DFT results

Formula & Symmetry & Case & Functional & Atomic volume [Å^3/atom] \\
\hline
LaYFe$_{2}$CGe$_{2}$ & Cm & uniaxial strain ε = -0.5% along [100] & r2SCAN & 17.1 \\
ZrTaS$_{2}$Te$_{2}$ & P3m1 & uniaxial strain ε = -2.4% along [1$\bar{1}$00] & r2SCAN+D3(BJ) & 24.4 \\
Al$_{4}$N$_{2}$PSb & R3m & - & r2SCAN+rVV10 & 16.3 \\
Ag$_{7}$Au & C2/m & - & r2SCAN+rVV10 & 17.0 \\